Simulation summary

When rutile SnO2 in P4_2/mnm, tetragonal is calculated with M08-SO, the calculated direct band gap is 6.174 eV. When it is measured, the band gap is 3.6 eV (n-type). When rhombohedral ordered In0.2Al0.8As0.2Sb0.8 in R3m, rhombohedral (uniaxial strain ∥ [11-20]: -0.75%) is calculated with CHGNet 0.3.0 (machine-learned potential), the energy relative to the unstrained structure is 0.082 meV atom⁻¹ and the longitudinal stress in uniaxial tension (+) or compression (−) is -0.119 GPa.